[r2SCAN] ordered GaSe0.5S0.5, two-dimensional structure: computed band gap = 2.66 eV
[HSE06@PBE] AlN (11-20), d_slab = 9.4 Å: computed band gap = 4.23 eV [experimental value: bulk AlN (wurtzite, P63mc): band gap = 6.23 eV]
[LDA (VWN)] W3Te2Se4, sheet: computed band gap = 1.42 eV
[PBEsol] Sc5GaN6 (space group C2/m): computed band gap = 0.23 eV